Computed values

crystal	space group	system	functional	remark	result
monoclinic InGa5N6	Cm	under uniaxial strain of +2% in the [100] direction	PBE0@PBE	-	calculated bandgap 2.97 eV
orthorhombic HfNb2TiO8	Cmm2	under uniaxial strain of -3% in the [001] direction	PBEsol	doubtful	DOS within ~0.4 eV of E_F 0.490 states/eV per atom